First-principles data

r²SCAN run on RbVO3 (rubidium metavanadate) (Pbcm, No. 57) finished: nearest-neighbour bond length d(V–O) = 1.63 angstrom, nearest-neighbour bond length d(Rb–O) = 2.90 angstrom
r²SCAN + SOC run on DyAuGe (P63mc, No. 186), n-type conduction (remark: The undoped crystal's own electrons and holes change the coefficient by 10 μV/K or more up to 10²¹ per cm³ at 300 K, up to 10²¹ at 600 K and up to 10²¹ at 900 K, and the second set's often at heavier doping and lower temperature too. Those values hang on the overlap, and on giving electrons and holes the same relaxation time. r2SCAN can close a real gap. In the DFT code and without spin-orbit coupling, HSE06 gives these bands no gap) finished: Seebeck coefficient (1e+18 cm⁻³ doping, 600 K) = -27 μV/K, Seebeck coefficient (1e+19 cm⁻³ doping, 600 K) = -28 μV/K, Seebeck coefficient (1e+20 cm⁻³ doping, 600 K) = -41 μV/K, Seebeck coefficient (1e+21 cm⁻³ doping, 600 K) = -87 μV/K